Calculated properties

We ran PBEsol on CeScSi [I4/mmm] (-3% biaxial strain in the (001) plane, other dimensions held) and found that its net spin moment is 0.18 Bohr magnetons per atom. When Pd3Ga [Pm-3m] is calculated with MACE-MPA-0 (machine-learned potential), the cell volume per atom is 15.3 Å³/atom.